Computed values

Hf5ZrIn6 in Immm, no. 71 by DFT (r2SCAN) -> DOS(EF) 0.58 per eV per atom